pair of neutral Ca and Ni atoms in vacuum, lowest-energy electronic solution found, vs. two non-interacting atoms / scalar-relativistic r2SCAN (remark: not checked against measurements) / interaction energy ΔE_int at 1.8 Å -1.285 eV / interaction energy ΔE_int at 2 Å -1.723 eV
fluorinated α-Al2O3(0001) with 10.2×10¹⁴ F/cm², reaction Al(NMe2)* + F* + Ga(NMe2)3(g) → Al(NMe2)2* + GaF(NMe2)2(g) at a top Al atom (originally bonded to 3 F and 3 O), on a reconstructed surface, cell area 1.37 nm² / ωB97M-V//r2SCAN+rVV10 (remark: not checked against measurements; the starting site has a lower form; the surface has many rebuilt forms, and lower ones may exist) / energy change on ligand uptake -0.25 eV
C6H9NO6 dissolved in water, singlet, protonated at amine N and carboxyl O ×2; ligand, in any protonation state: nitrilotriacetate / B3LYP-D4/C-PCM with no outer waters / harmonic frequency of the highest-energy normal mode 3686 cm-1
diamond cubic elemental silicon, nearest-neighbor Sn_{Si}–H_{i} pair, net spin moment: 1 μB for charge 0, 0 μB for charge -1 / DD-r2SCAN + one-dimensional multiphonon theory with HSE06 coupling (remark: one charge is never the lowest (negative U); other routes probably dominate; such values missed their lab check badly, and real capture can be far faster) / σn(T = 300 K) for direct multiphonon capture of an electron at a defect of charge 0 3.7e-21 cm²
amorphous-phase InGaZnO4, O atom (bonded to 1 In, 1 Ga and 2 Zn; 2.67 Å from the defect) at an O vacancy (charge +2; the missing O was bonded to 2 In and 2 Ga; nearest metals Ga at 2.2 Å, In at 2.3 Å, Ga at 2.3 Å, In at 2.7 Å and Zn at 3.0 Å) / LAK on r2SCAN geometries (remark: such values missed their lab check; a learned potential made the glass; includes a lasting rearrangement of the glass; the sign means little, as η is near 1) / electric quadrupole coupling constant C_Q of the O-17 nucleus 2.63 MHz
layered hexagonal (held flat) AlN with Lu on 16.7% of the cation sites, clamped to the wurtzite phase's (0001) plane at -3% biaxial strain, one quasi-random Al40Lu8N48 cell / r2SCAN+rVV10 (remark: not checked against measurements) / unit-cell dimension a 3.111 Å / cell length c 4.929 Å
gaseous WO3 / PBE0-D3(BJ) / electric dipole moment 5.62 D / HOMO eigenvalue -8.93 eV / computed HOMO–LUMO separation 4.00 eV / E_ZPE 23.9 kJ/mol / absolute entropy at 298 K and standard pressure 289 J/(mol K)
monoclinic (P21/c) HfO2 with Sc on 6.25% of cation sites and F on 3.12% of anion sites, no applied stress, one SQS realization with cell contents Hf30Sc2O62F2 / DFT (PBEsol) (remark: not checked against measurements) / computed energy gap (counting any defect levels) 4.01 eV
EI fragmentation SnH3(OH) + e⁻ → [OH]⁺ + SnH3 + 2e⁻ (gas phase) / r2SCAN-D4//ωB97X-D3(BJ) (remark: not checked against measurements) / thermodynamic energy threshold E_thr at 0 K 16.69 eV
gaseous Hf(CH2Ph)Cl3, name: (benzyl)trichlorohafnium / ωB97M-V//ωB97X-D3(BJ) / C 2p AO contribution to the excess-electron MO (rearranged anion) 51 % / Hf 5d AO contribution to the excess-electron MO (rearranged anion) 28 % / Cl 3p AO contribution to the excess-electron MO (rearranged anion) 6 % / H 1s AO contribution to the excess-electron MO (rearranged anion) 4 % / contribution from outside the free atoms' occupied shells to the added electron's orbital in the rearranged anion 9 % / rms radius of the added electron's orbital after rearrangement of the anion 2.3 Å
clean W(110), surface W atom (bonded to 10 W, and to O and C of the adsorbate; 0.1 Å above the adsorbate-free surface's top heavy atom; one of 2 alike) beside reacted Mo(CO)6 (split into C5MoO5 (on W) and CO (on W)), areal coverage of 0.88 per square nanometer / r2SCAN on r2SCAN+rVV10 geometries (remark: other products may be lower) / ground-state partial charge on W from Bader analysis 0.47 e / Bader charge on W in the core-hole state, including the charge of the hole -0.10 e
fluorine interstitial defect in amorphous In-Ga-Zn oxide of metal composition In:Ga:Zn = 2:3:1, site of a three-coordinate fluoride anion at charge -1, F bound to two Ga atoms at 2.06 and 2.27 Å and one In at 2.16 Å, Fermi energy at the conduction band edge, with respect to ½F2 / hybrid DFT (HSE06) (remark: a learned potential made the glass; not checked against measurements; one site in one model) / formation energy in charge state -1 -3.36 eV